Simulation summary

cubic TiMo2Al intermetallic in F-43m
functional: vdW-DF-cx
remark: doubtful: it includes the strain energy of another functional's geometry
formation enthalpy: -0.18 eV atom⁻¹

monoclinic Ca5Pt2 intermetallic in C2/c
functional: SevenNet-l3i5 (machine-learned potential)
formation enthalpy: -0.71 eV atom⁻¹

orthorhombic titanium cobalt ruthenium silicide (Ti3Co2RuSi3) in Amm2
functional: SCAN
remark: doubtful: it includes the strain energy of another functional's geometry
formation enthalpy: -0.81 eV atom⁻¹

monoclinic Co3PtCu8Al2 intermetallic in Pm
functional: MACE-MPA-0 (machine-learned potential)
formation enthalpy: -0.05 eV atom⁻¹

rhombohedral tin arsenide in R3m, 2D form, 1 monolayer
functional: HSE06+D3(BJ)
remark: doubtful: it includes the strain energy of another functional's geometry
formation enthalpy: 0.10 eV atom⁻¹

hexagonal ZrSeTe in P63mc, 2D form, 1 monolayer
functional: HSE06+D3(BJ)
remark: doubtful: it includes the strain energy of another functional's geometry
formation enthalpy: -1.10 eV atom⁻¹

triclinic niobium silver fluoride (Nb2AgF12) in P-1, 2D form, 1 monolayer
functional: PET-MAD-S 1.6 (machine-learned potential)
remark: doubtful: it includes the strain energy of another functional's geometry
formation enthalpy: -2.92 eV atom⁻¹

Ba4SbAs3 in P1
functional: r2SCAN
formation enthalpy: -1.21 eV atom⁻¹

HfTaGe in I4/mmm
functional: r2SCAN
formation enthalpy: -0.63 eV atom⁻¹

orthorhombic titanium niobium tantalum carbide (TiNb5Ta2C6) in Amm2
functional: r2SCAN+SOC
remark: doubtful: it includes the strain energy of another functional's geometry
formation enthalpy: -0.70 eV atom⁻¹

rhombohedral NiAgCu2 intermetallic in R-3m
functional: r2SCAN
formation enthalpy: 0.16 eV atom⁻¹

Ga2Al2S2Te3Se in P1
functional: LDA
remark: doubtful: it includes the strain energy of another functional's geometry
formation enthalpy: -0.55 eV atom⁻¹